diamond cubic silicon, substitutional strontium, q = +1, spin 1/2, with off-center relaxation of Sr, defects at 1×10²⁶ m⁻³, phonon-electron scattering omitted; PBEsol (partly with r²SCAN force constants) + T-matrix and Boltzmann transport (remark: the same calculation in r2SCAN missed its lab check on dopants that give free carriers; leaves out scattering by the defect's spin or reorientation; rough, as its spin state depends on the k-points; rough, as an atom is too loosely held to be harmonic; rough, as it relaxed to another structure than r2SCAN's; that move may be an artifact of one k-point; sensitive to a small gap between the defect's levels); phonon thermal conductivity k$_{ph}$ at 300 K for a Casimir length of 20 nm 9.07 W/mK; phonon thermal conductivity k$_{ph}$ at 300 K for a Casimir length of 100 nm 13.9 W/mK; phonon thermal conductivity k$_{ph}$ at 300 K for a Casimir length of 1000 nm 18.0 W/mK
wurtzite GaN [P63mc], Ni on Ga's site, charge -1, 2 unpaired electrons, no free-carrier scattering, 1e20 defects/cm³, averaged over directions; HSE06 (partly with r²SCAN force constants) + T-matrix and Boltzmann transport (remark: the same calculation in r2SCAN missed its lab check on dopants that give free carriers; leaves out scattering by the defect's spin or reorientation; from a small supercell, whose images affect the defect strongly); phonon thermal conductivity at 300 K with the defect's mass mismatch but unchanged force constants 227 W/mK
ZnInGaO$_4$ (indium gallium zinc oxide) [R3m, rhombohedral], manganese-on-zinc substitution, ordered cell, 1 × 10²⁰ defects per cm³, each with charge +3 and 2 unpaired electrons, no phonon scattering by free carriers; HSE06 (partly with r²SCAN force constants) + T-matrix and Boltzmann transport (remark: the same calculation in r2SCAN missed its lab check on dopants that give free carriers; the defect's scattering is probably a little low; leaves out scattering by the defect's spin or reorientation; the real, disordered material conducts heat much less well); κ$_{lat}$ perpendicular to c at 300 K 18.1 W/mK; κ$_L$ ∥ c at 300 K 11.7 W/mK
zincblende indium phosphide, potassium-on-indium substitution, 1×10²⁰ cm⁻³ defects in the -2 charge state, K displaced from the lattice site on relaxation, without phonon–carrier scattering; HSE06 (partly with r²SCAN force constants) + T-matrix and Boltzmann transport (remark: the same calculation in r2SCAN missed its lab check on dopants that give free carriers); phonon thermal conductivity at 300 K with the defect's mass mismatch but unchanged force constants 41.6 W/mK
zincblende boron phosphide [F$\bar{4}$3m, cubic], tungsten-on-boron substitution, uncharged, spin moment 1 μ$_B$ per defect, 1e20 defects per cm³; r²SCAN + T-matrix and Boltzmann transport (remark: this method missed its lab check; leaves out scattering by the defect's spin or reorientation; rough, as its electronic state depends on the k-points; the force constants are rough; sensitive to a small gap between the defect's levels); phonon thermal conductivity at 300 K with the defect's mass mismatch but unchanged force constants 123 W/mK; lattice thermal conductivity at 300 K with defect scattering from force-constant changes only 178 W/mK
β-Ga2O3 [C2/m], interstitial Si, charge +4, no free-carrier scattering, averaged over directions; r²SCAN + T-matrix and Boltzmann transport (remark: this method missed its lab check on dopants that give free carriers; the defect's scattering is probably a little low; rough, as a distortion around the defect is nearly unstable); κ$_{lat}$(300 K) at a defect concentration of 1×10¹⁷ cm⁻³ 18.7 W/mK; phononic thermal conductivity at 300 K with 1 × 10¹⁸ defects per cubic centimeter 18.3 W/mK; lattice thermal conductivity at 300 K for a defect concentration of 1 × 10¹⁹ cm⁻³ 16.1 W/mK; κ$_{latt}$(300 K) at a defect concentration of 1×10²⁰ cm⁻³ 9.39 W/mK; lattice part of the thermal conductivity at 300 K with 1 × 10²¹ defects per cm³ 3.84 W/mK
cubic boron arsenide, molybdenum interstitial, electrically neutral; HSE06 (partly with r²SCAN force constants) + T-matrix and Boltzmann transport (remark: the same calculation in r2SCAN missed its lab check; from a small supercell, whose images affect the defect strongly); κ$_{lat}$(300 K) at a defect concentration of 1×10¹⁷ cm⁻³ 1540 W/mK; phononic thermal conductivity at 300 K with 1 × 10¹⁸ defects per cubic centimeter 1060 W/mK; lattice thermal conductivity at 300 K for a defect concentration of 1 × 10¹⁹ cm⁻³ 337 W/mK; κ$_{latt}$(300 K) at a defect concentration of 1×10²⁰ cm⁻³ 91.3 W/mK
ZB indium arsenide, hydrogen-on-arsenic substitution, charge state 0, off-center H resembling a vacancy-interstitial pair, defect density 1e20 cm⁻³; r²SCAN + T-matrix and Boltzmann transport (remark: this method missed its lab check; the host's gap nearly or wholly closes in this functional); phonon thermal conductivity k$_{ph}$ at 300 K for a Casimir length of 20 nm 2.26 W/mK; phonon thermal conductivity k$_{ph}$ at 300 K for a Casimir length of 100 nm 3.79 W/mK; phonon thermal conductivity k$_{ph}$ at 300 K for a Casimir length of 1000 nm 6.22 W/mK